According to transition-state theory on HSE06-D3(BJ)//r2SCAN+rVV10, the reaction O-H* + Ru(tmm)(CO)3 → O-Ru(CO)3(tmm·H)* (Ru(tmm)(CO)3 = tricarbonyl(trimethylenemethane)ruthenium) at a full inhibitor layer of bis(dimethylamino)dimethylsilane (bound by SiMe2(NMe2)2 + H* → SiC4H12N* + C2H7N; 3.1 per nm²), less one molecule per cell, on a-Ta2O5 slab with 4.7 surface OH per nm² (in-plane cell area 1.27 nm², pressure of the gas 10 Pa) (remark: not checked against measurements; from a constrained structure, not a true saddle; one patch of a glass that a learned potential made; the slab has a lower form; with estimated vibrations) has a Arrhenius activation energy of the reaction from the adsorbed state (250 °C) of 1.11 eV, a log10 of the rate constant of the reaction from the adsorbed state in s⁻¹ (250 °C) of 2.2, a log10 of the reverse rate constant in s⁻¹ (250 °C) of 5.3 and a log10 of the forward rate per site in s⁻¹, ignoring the reverse reaction (250 °C) of -6.9.
At the LAK on r2SCAN geometries level, an O atom (bonded to 2 In and 2 Zn; 2.83 Å from the defect) at an O vacancy holding two H (charge 0; as two H on metals; the missing O was bonded to 2 In and 2 Zn; nearest metals In at 2.1 Å, Zn at 2.2 Å, Zn at 2.3 Å, In at 2.3 Å and Zn at 3.3 Å) in indium zinc oxide (amorphous, 2 In per 1 Zn) (remark: such values missed their lab check; a learned potential made the glass) shows a quadrupole coupling C_Q of ¹⁷O of -1.42 MHz.